DFT results

Task: estimate the AM05 result for Y₂ZrInO (P4/mmm, No. 123).
Answer: D(E) averaged from about 0.2 eV below to about 0.2 eV above E$_{F}$ 0.663 states/eV per atom

Task: estimate the GGA-PBEsol result for cubic HfPdAgAl (#216) (at a pressure of 20 GPa).
Answer: D(E) averaged from about 0.2 eV below to about 0.2 eV above E$_{F}$ 0.356 states/eV per atom and mean carrier speed at the Fermi energy 5.335 10⁵ m/s

Q: What does r²SCAN give for Zr4MgSn (I422)?
A: The D(E) averaged from about 0.2 eV below to about 0.2 eV above E$_{F}$ is 0.923 states/eV per atom, the free-carrier plasma energy averaged over all directions is 2.582 eV, the in-plane Drude plasma frequency is 2.254 eV, the Drude plasma energy ħω_p along the c axis is 3.137 eV, the mean ρ$_{0}$ × λ over crystal directions is 21.31 10⁻¹⁶ Ω m² and the basal-plane ρλ is 27.15 10⁻¹⁶ Ω m².

Task: estimate the GGA-PBEsol result for rhombohedral Ga$_{4}$PN$_{3}$ (#160).
Answer: D(E) averaged from about 0.2 eV below to about 0.2 eV above E$_{F}$ 0.059 states/eV per atom

Q: What does DFT-LDA give for MgHf2C (P63/mmc)?
A: The D(E) averaged from about 0.2 eV below to about 0.2 eV above E$_{F}$ is 0.697 states/eV per atom.

Task: estimate the LDA (VWN) result for orthorhombic ordered Hf$_{0.5}$Ti$_{0.5}$N (#59).
Answer: D(E) averaged from about 0.2 eV below to about 0.2 eV above E$_{F}$ 0.365 states/eV per atom

Q: What does vdW-DF-C09 give for ZrRu2Ge (Fm-3m)?
A: The D(E) averaged from about 0.2 eV below to about 0.2 eV above E$_{F}$ is 0.101 states/eV per atom.

Task: estimate the r²SCAN result for hexagonal Pt$_{3}$Sn (#194).
Answer: D(E) averaged from about 0.2 eV below to about 0.2 eV above E$_{F}$ 0.510 states/eV per atom

Task: estimate the rev-vdW-DF2 result for tetragonal Ta$_{3}$In (#123) ((100)-plane biaxial strain: +2.4%).
Answer: D(E) averaged from about 0.2 eV below to about 0.2 eV above E$_{F}$ 0.580 states/eV per atom, mean carrier speed at the Fermi energy 3.535 10⁵ m/s, E(ε) − E(0) 14.12 meV atom⁻¹ and direction-averaged in-plane stress σ$_{ip}$ (positive for tension) 4.843 GPa

Task: estimate the r²SCAN result for orthorhombic Ti$_{2}$CN (#58) (in the unit cell of Zr$_{2}$CN).
Answer: D(E) averaged from about 0.2 eV below to about 0.2 eV above E$_{F}$ 0.413 states/eV per atom

Task: estimate the GGA-PBEsol result for cubic RhPdCuAl (#216) (at a pressure of 12 GPa).
Answer: D(E) averaged from about 0.2 eV below to about 0.2 eV above E$_{F}$ 0.269 states/eV per atom and mean carrier speed at the Fermi energy 6.373 10⁵ m/s

Q: What does r²SCAN give for tetragonal Zr$_{2}$TiZn (#131)?
A: The D(E) averaged from about 0.2 eV below to about 0.2 eV above E$_{F}$ is 0.953 states/eV per atom.